Simulation summary

With r2SCAN on r2SCAN+rVV10 geometries, we obtain for a surface Hf atom (bonded to 6 O, and to Cl of the adsorbate; 1.1 Å below the adsorbate-free surface's top heavy atom; one of 2 alike) beside intact adsorbed AlCl3 on pristine (001) facet of m-HfO₂ (surface concentration Γ = 0.95 nm⁻²) (remark: the surface is metastable, as it has a lower form; at best metastable, as a reacted form is lower) a Bader atomic charge q(Hf) in the electronic ground state of 2.61 e and a Bader charge on Hf in the core-hole state, including the charge of the hole of 2.74 e.